Simulation summary

* LaCoH₆ (lanthanum cobalt hydride) [R3̄m]: PET-OMat-S (machine-learned potential) shear modulus (VRH average) 44.59 GPa, E_VRH 109.8 GPa, elastic constant C11 147.8 GPa, elastic constant C12 36.58 GPa, elastic constant C13 33.46 GPa, elastic constant C33 115.5 GPa
* K₄CuP₂ (potassium copper phosphide) [R3̄m]: PET-OMat-S (machine-learned potential) shear modulus (VRH average) 8.40 GPa, E_VRH 21.66 GPa, elastic constant C11 29.77 GPa, elastic constant C12 11.54 GPa, elastic constant C13 8.31 GPa, elastic constant C33 38.67 GPa